Calculations on a C atom (bonded to H, 2 C and Ni, and to Ru of the surface; one of 2 alike) of intact adsorbed NiCp2 on RuAl(110) (clean surface) (adsorbate coverage of 1.00 per nm²) with PBEsol ΔSCF on r²SCAN+rVV10 geometries (remark: not checked against measurements; partly dissociated, with a bond stretched by over 18%) yield a XPS chemical shift of C 1s vs. C bonded to 4 H in CH<sub>4</sub>(g) (adsorbate-free surface work function added) of -1.66 eV.

With dielectric-dependent range-separated hybrid r²SCAN, we obtain for OH substituting for N in freestanding monolayer h-BN a charge state with the lowest formation energy at midgap E<sub>F</sub> of 0.00 e, a stable charge state, max. of 2 e and a most negative thermodynamically stable charge of 0.00 e.

Calculations on a Zn atom (bonded to 4 O; 3.34 Å from the defect) at an O vacancy (charge +2; the missing O was bonded to 1 In, 2 Ga and 1 Zn; nearest metals Ga at 2.1 Å, Ga at 2.2 Å, In at 2.7 Å, Ga at 3.0 Å and Zn at 3.1 Å) in amorphous indium gallium zinc oxide with an atomic ratio of In:Ga:Zn = 2:1:1 with LAK on r²SCAN geometries (remark: such values missed their lab check; a learned potential made the glass; includes a lasting rearrangement of the glass; the sign means little, as η is near 1) yield a ⁶⁷Zn C_Q of -16.3 MHz.

With transition-state theory on r²SCAN+rVV10, we obtain for HfCl4 adsorbed on a full inhibitor layer of butanethiol (bound by BuSH + OH* → C4H9S* + H2O; 4.1 per nm²) on amorphous MoO3 with 4.1 OH per nm² (a model of molybdenum's native oxide) (1.46 nm² cell, gas at 10 Pa) (remark: not checked against measurements; one patch of a glass that a learned potential made; with estimated vibrations) a log10 of the equilibrium site occupancy (fraction of sites) by the intact molecule at 250 °C, neglecting reactions of -8.4.

Calculations on an O atom (bonded to 2 Ga and 1 Zn; 3.82 Å from the defect) at interstitial H (charge +1; as a hydroxyl; nearest metals Zn at 2.5 Å, In at 2.6 Å, Ga at 2.7 Å, In at 2.8 Å and Zn at 2.9 Å) in amorphous In-Ga-Zn oxide (In:Ga:Zn = 1:1:4) with r2SCAN meta-GGA (remark: not checked against measurements; a learned potential made the glass; without the cell's charged background, about 0.2 eV higher per unit of positive charge; with the core hole its sign may differ) yield an initial-state oxygen 1s core-electron binding energy minus its mean value in the film without defects of -0.14 eV and a change in the atom's initial-state O 1s binding energy on introducing the defect of 0.01 eV.

With DFT (PBEsol), we obtain for rutile TiO<sub>2</sub> with 1 N_O and 1 H_i per 8-f.u. cell (minimum-energy configuration among those examined, no residual stress, sp. gr. Cm, rutile parent-cell axes (a ≤ b)) (remark: the same calculation in r2SCAN+rVV10 missed its lab check; the cell is polar, so this may be a frozen ferroelectric's response; its symmetry isn't settled; undoped rutile TiO2 comes out much too soft) a soft phonon frequency for polarization along a of 75 cm⁻¹, a wavenumber of the soft transverse optical phonon polarised along b of 105 cm⁻¹, a c-axis soft-mode frequency of 8 cm⁻¹, a soft-mode fraction of the ionic dielectric constant along a of 0.10, a ratio of the soft-mode dielectric strength to the ionic permittivity along b of 0.16 and a ratio of the soft-mode dielectric strength to the ionic permittivity along c of 0.58.

Calculations on an O atom (neighbours Ga at 1.80 Å (which has 4 O), In at 2.13 Å (5 O), In at 2.15 Å (5 O); 3.21 Å from the defect) at an O vacancy (charge +1; the missing O was bonded to 3 In and 1 Zn; nearest metals Zn at 1.8 Å, In at 2.1 Å, In at 2.2 Å, In at 2.8 Å and Zn at 3.0 Å) in amorphous indium gallium zinc oxide with an atomic ratio of In:Ga:Zn = 5:1:3 with LAK on r²SCAN geometries (remark: a learned potential made the glass; it may ionize in a larger cell; this form is never the stable one in HSE06) yield a s-projected atomic spin population (PAW sphere) of 0.007 electrons and an on-site p spin magnetisation within the PAW radius of 0.030 electrons.

With HSE06 on r²SCAN geometries, we obtain for an O atom (bonded to 3 In and 1 Ga at 1.82 to 2.52 Å) in amorphous indium gallium zinc oxide with an atomic ratio of In:Ga:Zn = 5:1:6 (defect-free, melt-quenched sample 1) (remark: such values missed their lab check; a learned potential made the glass) a ¹⁷O NMR quadrupolar coupling parameter C_Q of -4.16 MHz.

With transition-state theory on rev-vdW-DF2//r²SCAN+rVV10, we obtain for the reaction O-[C3H9Si]* + Ru(acac)3 → O-Ru(acac)2* + [C3H9Si]acac (Ru(acac)3 = tris(acetylacetonato)ruthenium) at a full inhibitor layer of (dimethylamino)trimethylsilane (bound by SiMe3(NMe2) + H* → SiC3H9* + C2H7N; 0.7 per nm²) on methylated amorphous SiO2 (a model of SiOCH), with 2.8 Si-CH3 and 1.4 OH per nm² (1.45 nm² cell, gas at 10 Pa) (remark: not checked against measurements; a higher saddle may lie on the way; crowded by its periodic images; from a constrained structure, not a true saddle; one patch of a glass that a learned potential made; the slab may have a lower form; with estimated vibrations) a log10(net TOF / s⁻¹) at 150 °C, without competing reactions of -27.8, a log10(net TOF / s⁻¹) at 250 °C, without competing reactions of -23.5 and a log10(net TOF / s⁻¹) at 350 °C, without competing reactions of -20.5.

Calculations on an F atom (in F4W; bonded to W; one of 2 alike) of reacted WF6 (split into F4W (on Si and Ti), F (on Si and Ti) and F (on Ti)) on bare C54-TiSi2(001) (coverage 0.64 per nm²) with r²SCAN on r²SCAN+rVV10 geometries (remark: the thin slab distorts; the surface is metastable, as it has a lower form; other products may be lower) yield a ground-state q<sub>Bader</sub>(F) of -0.62 e, a q<sub>Bader</sub>(F) with the core hole (hole charge included) of 0.01 e, an adsorbate Bader electron gain in the core-hole state (overstates charge transfer) of 0.83 and a range of initial-state F 1s core-level shifts among like atoms (max − min) of 0.08 eV.

Calculations on the reaction [C2H3O2]* + Hf(NO3)4 → NO3* + [C2H3O2]Hf(NO3)3 at a full inhibitor layer of acetic acid (bound by AcOH + NH2* → C2H3O2* + NH3; 4.3 per nm²), less one molecule per cell, on amorphous Si3N4 with 4.3 NH2 and 4.3 NH per nm² (1.16 nm² cell) with optB88-vdW//r²SCAN+rVV10 (remark: not checked against measurements; its edge-sharing tetrahedra may be unusually reactive; one patch of a glass that a learned potential made; the slab has a lower form) yield a reaction energy before product desorption, relative to the separated reactants of -0.91 eV and a reaction energy including product desorption, relative to the separated reactants of 0.02 eV.

Calculations on the aqueous cleavage of the In-O bond of In(OH)2(H2O)-OGa(OH)2(H2O) (a cluster model of an oxide of In, Ga, Zn or Sn, such as IGZO or ITO) by H2O2 (keeping its O-O bond) (3 further explicit waters, etchant at 1 mol/L, a path on which the metal first binds the new group) with r²SCAN-D4/SMD//B3LYP-D4 (remark: this method missed its lab check; the metal has fewer neighbors than in many solids, so may react far more easily than its film; the metal may hold too few waters; ωB97M-V's barriers on metals are below measured ones; forms with a further bridge, which can be much lower, were left out) yield an activation free energy at 25 °C (largest rise from the reactants or any earlier minimum) of 42.5 kJ/mol and a log10 of the pseudo-first-order Eyring rate constant per bond in s⁻¹ at 25 °C and 1 mol/L etchant of 5.3.

Calculations on aqueous [Cu(CN)(H2O)4]⁺ (square pyramidal, doublet, ligand bound by 1 C; ligand, in any protonation state: cyanide) with B3LYP-D4/C-PCM with 12 explicit outer waters yield an average Cu–C(ligand) bond length of 1.982 Å, a ⟨r(Cu–OH2)⟩ of 2.101 Å, a number of hydrogen bonds accepted from the solute by outer-shell water molecules of 8 and a n<sub>HB</sub> accepted from outer-shell waters of 3.

Calculations on the gas-phase ion-pair formation e⁻ + In(C5Me5)Me → InMe⁺ + C5Me5⁻ + e⁻ with PBE0-D3(BJ)//ωB97X-D3(BJ) (remark: not checked against measurements) yield a thermodynamic threshold (T = 0 K) of 7.04 eV.

With r2SCAN meta-GGA, we obtain for a Zn atom (with a share of the trapped electrons; neighbours O at 2.02, 2.04 and 2.05 Å; nearest metal In at 2.52 Å; 3.48 Å from the defect) at interstitial H (charge -1; as a hydroxyl; nearest metals Zn at 2.6 Å, Ga at 2.7 Å, In at 2.7 Å, Zn at 2.8 Å and Ga at 2.8 Å) in am-InGaZnO<sub>4</sub> (remark: not checked against measurements; a learned potential made the glass; metals trap two of the electrons, and in HSE06 such forms are almost never as stable as charge +1; without the cell's charged background, about 0.2 eV higher per unit of positive charge; with the core hole its sign may differ) an initial-state zinc 1s core-electron binding energy minus its mean value in the film without defects of 0.96 eV and a change in the atom's initial-state Zn 1s binding energy on introducing the defect of 0.52 eV.

Calculations on the (0001) extrinsic stacking fault in ZnO in P6<sub>3</sub>mc with PBEsol on r²SCAN geometries yield an electron potential-energy step across the fault, towards the cation face of -0.216 eV.

Calculations on an O atom (bonded to 1 In, 1 Ga and 2 Zn at 1.95 to 2.24 Å) in amorphous indium gallium zinc oxide with an atomic ratio of In:Ga:Zn = 3:1:2 (defect-free, melt-quenched sample 2) with r2SCAN meta-GGA (remark: such values missed their lab check; a learned potential made the glass) yield a ¹⁷O NMR quadrupolar coupling parameter C_Q of 1.45 MHz and a quadrupole asymmetry parameter η of 0.82.

With rev-vdW-DF2, we obtain for hexafluoroacetylacetone (enol) adsorbed on bare NiSi(010), in the setting Pnma, whose b is the shortest axis (coverage 0.89 per nm², intact) (remark: may include a relaxation of the slab itself; the thin slab distorts; the surface is metastable, as it has a lower form) a minimum C-Ni distance between adsorbate C and surface Ni of 2.02 Å.

With RPBE//rev-vdW-DF2, we obtain for SiHN(C(CH<sub>3</sub>)(NCH(CH<sub>3</sub>)<sub>2</sub>))(CH(CH<sub>3</sub>)<sub>2</sub>)* dissociation on Si-terminated NiSi<sub>2</sub>(111) (forming SiN(C(CH<sub>3</sub>)(NCH(CH<sub>3</sub>)<sub>2</sub>))(CH(CH<sub>3</sub>)<sub>2</sub>)* + H*) an activation energy (E<sub>a</sub>) relative to the adsorbed reactant state of 0.38 eV.

With optB88-vdW//r²SCAN+rVV10, we obtain for the reaction HfCl4 → HfCl3* + Cl* at a full inhibitor layer of ethanethiol (bound by EtSH → C2H5S* + ½ H2; 6.1 per nm²) on bare W(110) (1.48 nm² cell) (remark: not checked against measurements; a product has no bond to the surface, and might desorb; other bonds change too; the inhibitors move aside, over an unknown barrier) a reaction energy before product desorption, relative to the separated reactants of -0.99 eV.

With r2SCAN meta-GGA, we obtain for Sn on Zr's site in monoclinic ZrO2 in P21/c (charge -2) (remark: such values missed their lab check, which had only other elements) an initial-state chemical shift of the zirconium 3d binding energy for one atom 3.3 Å from the centre of the defect, referenced to the perfect lattice of -0.43 eV, an average initial-state Zr 3d core-level shift (CLS, binding-energy scale) from pristine bulk for 2 atoms in the shell 3.5 Å from the defect center, lower in value of the shell's 2 environments of -0.45 eV, an initial-state Zr 3d core-level binding energy shift relative to the pristine crystal, averaged over 2 atoms at 3.5 Å from the defect center (higher value of 2 inequivalent site types at that distance) of -0.35 eV, an initial-state E<sub>B</sub>(defective) − E<sub>B</sub>(pristine) for Zr 3d, averaged over 2 atoms 3.6 Å from the defect center of -0.40 eV and an initial-state chemical shift of the zirconium 3d binding energy for one atom 3.9 Å from the centre of the defect, referenced to the perfect lattice of -0.48 eV.

Calculations on the gas-phase dissociative electron attachment e⁻ + In(CH2Ph)Cl2 → InCl2 + CH2Ph⁻ with r²SCAN-D4//ωB97X-D3(BJ) (remark: not checked against measurements) yield a thermodynamic threshold (T = 0 K) of 1.08 eV.

Calculations on interstitial O at the coincidence interface of C54 TiSi2(001) with Ti-terminated TiN(111) (one solute atom per 1.38 nm², matched at 7:19 surface cells, rotated by 4.2°, TiN strained by -3.1% and -3.6%, with a the shortest axis and c the longest) with DFT (PBEsol) (remark: the same calculation in r2SCAN missed its lab check; an idealized interface, with no sites tried inside the TiN; the host has moments that may be an artifact; the interface was relaxed in a higher electronic state; the conductor would break within itself first) yield a Rice-Wang strengthening energy per solute atom (positive = strengthening, negative = embrittling), solute remaining on the TiSi<sub>2</sub> surface of -0.26 eV.

Calculations on a 5-atom Rh cluster on bare β-Mo<sub>2</sub>N(001) (not reacted with the substrate) with r²SCAN+rVV10 (remark: this method missed its lab check; the slab's magnetism may be an artefact) yield an energy of the heaped or upright form less the flat-lying form of 0.94 eV.